First-principles data

hybrid DFT (HSE06) predicts that the Ta_{Hf}-H_{i} complex in hafnium oxide (HfO2) in Pca2_1 (remark: some electrons of Ta_Hf–H_i(-5) may be the host's own) has a metastable transition level above valence band (-4/-5) of 5.51 eV and a metastable transition level below conduction band (-4/-5) of 0.57 eV.

DD-RSH-CAM predicts that a Ta_{Mo} center in RbMoO3(IO3) in Pna2_1 has a transition level above valence band (+1/0) of 1.84 eV, a transition level below conduction band (+1/0) of 3.28 eV, a transition level above valence band (0/-1) of 2.49 eV and a transition level below conduction band (0/-1) of 2.64 eV.

r2SCAN+rVV10 with HSE06 band edges gives a H_{i} center in barium aluminum telluride (BaAl2Te4) in P4/nbm a transition level above valence band (+1/0) of 1.49 eV, a transition level below conduction band (+1/0) of 0.76 eV, a transition level above valence band (0/-1) of 1.51 eV and a transition level below conduction band (0/-1) of 0.74 eV.

DFT (r2SCAN) predicts that the (100) facet of nickel cobalt sulfide (NiCo5S8) in F-43m (a half layer of Ni termination above 2 S) has a surface energy of 0.8 J/m².

r2SCAN+U gives the (310) surface of Mg4VO5 in I4/m (ending in Mg4VO5 over Mg4VO5) an outer atoms move out from slab middle (O) of 0.01 Å, an outer atoms move out from slab middle (Mg) of -0.04 Å and an outer atoms move out from slab middle (V) of 0.02 Å.

DFT (r2SCAN) predicts that a neutral V_{Zr} center in intermetallic ZrAu2 in I4/mmm (zirconium-rich environment) has a defect formation energy of 2.0 eV.

r2SCAN+rVV10 predicts that a neutral V_{O} center in Te2SO7 in Pmn2_1 (Wyckoff position 2a at (0, 0.68, 0.54), O-rich limit) has a defect formation energy of 2.7 eV.

DFT (r2SCAN) predicts that the Ruddlesden-Popper Ba2SnO4(100) surface in I4/mmm (Ba2SnO4 termination above Ba2SnO4) has an outer atoms move out from slab middle (Ba) of -0.11 Å and an outer atoms move out from slab middle (Sn) of -0.10 Å.

DFT (r2SCAN) predicts that a C_{O} center in monoclinic ZrO2 (remark: the host may rearrange around C_O(+4)) has a metastable transition level above valence band (+5/+4) of 1.02 eV.

r2SCAN with HSE06 band edges predicts that a C_{O} center in rubidium thulium oxide (RbTmO2) in R-3m (remark: further charges may be stable; 4f levels left out) has a transition level above valence band (+4/0) of 2.15 eV, a transition level below conduction band (+4/0) of 3.00 eV, a transition level above valence band (0/-1) of 3.49 eV, a transition level below conduction band (0/-1) of 1.66 eV, a transition level above valence band (-1/-2) of 4.24 eV and a transition level below conduction band (-1/-2) of 0.92 eV.

r2SCAN with HSE06 band edges predicts that O vacancy in Sr4Nb2O9 in P63/m (site 12i at 0.08 0.35 0.6) (remark: further charges may be stable) has a zero phonon line (hole capture at charge +1) of 3.31 eV, a relaxation energy (hole capture at charge +1) of 1.57 eV, a mean phonon energy (hole capture at charge +1) of 44 meV, a classical barrier to nonradiative capture (hole capture at charge +1) of 0.49 eV, an emission peak if radiative (hole capture at charge +1) of 1.74 eV and an emission width at 300 K (hole capture at charge +1) of 0.74 eV.

DFT (r2SCAN) gives the (010) facet of magnesium niobium oxide (Mg3Nb2O8) in Cmce (a half layer of MgO2 termination above 2 O) a filled surface states above valence top of 0.74 eV and a tensile surface stress averaged over directions of -1.5 N/m.

hybrid DFT (HSE06) predicts that a Ca_{i} center in ordered Ba1.5Ca0.5Si in Ibam (remark: further charges may be stable) has a transition level above valence band (+2/+1) of 0.34 eV, a transition level below conduction band (+2/+1) of 0.00 eV, a transition level above valence band (+1/0) of 0.34 eV and a transition level below conduction band (+1/0) of 0.00 eV.

r2SCAN with HSE06 band edges gives a H_{i} center in distorted perovskite CaHfS3 (growth conditions giving the lowest defect formation energy) a formation energy with Fermi level in mid gap of 0.96 eV.

r2SCAN on a learned potential's paths gives Ba vacancy diffusion in barium lanthanum platinum oxide (BaLa2PtO5) in P4/mbm (ion charge: 2, path: the easiest) a migration barrier of 4.31 eV.

DFT (r2SCAN) predicts that the (100) surface of GdSnO in P4/nmm (ending in GdSnO over GdSnO) has a work function of 3.2 eV.